We ran VASP (PBE) on Pd/Pd(100) at +2% strain, 390 K and 0.3 ML/s and found that its terrace migration barrier is 0.761 eV, its activation energy for step descent is 0.899 eV, its log10(island count per cm2) is 13.05, its seed-layer fraction not covered at 1 monolayers is 29.0 % and its atoms embedded in the seed layer by exchange is 0.0 %. We ran VASP (PBE) on Pd/Rh(100) (T = 340 K, F = 0.001 ML/s) and found that its terrace migration barrier is 0.694 eV, its log10(island count per cm2) is 12.44, its seed-layer fraction not covered at 1 monolayers is 20.9 % and its atoms embedded in the seed layer by exchange is 0.0 %.